| crystal | symmetry | case | method | result |
|---|---|---|---|---|
| ordered PbS₀.₂Te₀.₈ | I4/mmm | - | GFN1-xTB (tight binding) | lowest optical phonon at the zone centre (negative if imaginary) -190.6 cm⁻¹ |
| Sc₃Al₂BN₆ | C2/m | - | MACE-MPA-0 (machine-learned potential) | lowest optical phonon at the zone centre (negative if imaginary) -643.1 cm⁻¹ |
| K₃TaO₈ | I-42m | -0.75% biaxial strain in the (001) plane | r2SCAN meta-GGA | lowest optical phonon at the zone centre (negative if imaginary) 43.30 cm⁻¹; mean electronic relative permittivity 2.615; long-wavelength refractive index (mean over directions) 1.617; birefringence (extraordinary less ordinary index) 0.020 |
| Pd₆InBBi | P-6 | - | SevenNet-l3i5 (machine-learned potential) | lowest optical phonon at the zone centre (negative if imaginary) -56.32 cm⁻¹ |
| Fe₅Ni | C2/m | - | MEAM (force field) | lowest optical phonon at the zone centre (negative if imaginary) 99.74 cm⁻¹ |
| 1T-HfSe2 | P-3m1 | +2.25% shear strain between [11-20] and [0001] | r²SCAN+rVV10 | lowest optical phonon at the zone centre (negative if imaginary) 104.8 cm⁻¹ |
| Zn3SeTe2 | P3m1 | - | PET-OMat-S+D3(BJ) (machine-learned potential) | lowest optical phonon at the zone centre (negative if imaginary) 25.62 cm⁻¹ |
| NaGa₄ | I4/mmm | -2.4% biaxial strain in the (001) plane | MACE-MPA-0 (machine-learned potential) | lowest optical phonon at the zone centre (negative if imaginary) 46.80 cm⁻¹ |
| Sn5GeSi4 | R3m | - | GGA-PBEsol | lowest optical phonon at the zone centre (negative if imaginary) 27.06 cm⁻¹ |
| TiPtSi | Pnma | - | PET-OMAD-S (machine-learned potential) | lowest optical phonon at the zone centre (negative if imaginary) 78.77 cm⁻¹ |
| MoSi2-type Au₂Al | I4/mmm | at 4 GPa | SevenNet-0 (machine-learned potential) | lowest optical phonon at the zone centre (negative if imaginary) 54.53 cm⁻¹ |
| 2H-silicon | - | - | GFN1-xTB (tight binding) | lowest optical phonon at the zone centre (negative if imaginary) 90.35 cm⁻¹ |